First-principles data

Calculations on Mg$_{2}$CaSe$_{3}$ (No. 71) with GGA-PBEsol yield a calculated minimum vertical band gap of 2.155 eV.
With TM, we obtain for CuAgYMg (No. 216) an E$_{f}$ of -0.2 eV per atom.
Calculations on Zn$_{2}$HgMgTe$_{4}$ (No. 121) with HSE yield an elastic stiffness constant C$_{33}$ of 60.71 GPa, an elastic stiffness constant C$_{44}$ of 24.64 GPa, a highest Gamma-point phonon wavenumber of the calculated cell of 265.9 1/cm, a Poisson's ratio (Voigt–Reuss–Hill average) of 0.312, a polycrystalline longitudinal sound velocity of 3.442 km/s and a transverse acoustic velocity v$_{T}$ in polycrystalline form of 1.800 km/s.
Calculations on WNiP$_{2}$ (No. 194) with r²SCAN yield an atomic volume of 13 Å³/atom.
Calculations on In$_{2}$Pd (No. 140) with GGA-PBEsol yield a ρ(300 K) of 12 micro-ohm cm.
Calculations on WNbTiN$_{3}$ (No. 174) with HSE yield a calculated energy gap of 0.0 eV.
With GAM, we obtain for Bi$_{2}$LuNaO$_{6}$ (No. 146) (remark: doubtful: it includes the strain energy of another functional's geometry) an E$_{f}$ of -1.5 eV per atom.
With HSE, we obtain for ZnPdPtZr (No. 119) (remark: doubtful: it includes the strain energy of another functional's geometry) an E$_{f}$ of -0.9 eV per atom.
Calculations on VSeCl (No. 12) with r²SCAN+D3(BJ) (remark: doubtful: it relaxed to a cell whose proportions differ from the given one's by over 8%) yield an E$_{f}$ of -1.3 eV per atom.
With PET-OMat-S (machine-learned potential), we obtain for rock-salt TiC (Fm-3m) (+1.5% uniaxial strain along [110], other dimensions held) an energy difference ΔE with respect to the unstrained lattice of 3.081 meV atom⁻¹ and a uniaxial stress σ (positive in tension) of 6.339 GPa.
With optB86b-vdW, we obtain for Ga$_{7}$P$_{3}$As$_{2}$Sb$_{2}$ (No. 160) a calculated energy gap of 0.0 eV.
With Stillinger-Weber (force field), we obtain for Zn$_{2}$HgCdTe$_{4}$ (No. 111) (remark: without LO-TO splitting) a maximum zone-center phonon frequency (no LO-TO splitting) of 261 1/cm.